First-principles data

| compound | symmetry | functional | ΔEf [eV atom⁻¹] |
|---|---|---|---|
| orthorhombic Na2SiN2 | Ibam | HSE06 | -0.7 |
| monoclinic FeAlO2(OH)2 | Pm | r2SCAN+rVV10 | -2.0 |
| tetragonal TiWBr6 | P42/m | r2SCAN+U+rVV10 | -1.0 |
| tetragonal LiCeMgAu | P4/nmm | r²SCAN | -0.4 |
| rhombohedral CaLuCuS3 | R3m | HSEsol | -1.8 |
| tetragonal KVAs | P4/nmm | r2SCAN+rVV10 | -0.5 |
| monoclinic Pb4CuO4Br | C2/m | r2SCAN+rVV10 | -1.1 |
| Na7(CO3)2F3 | P-6 | r²SCAN | -2.2 |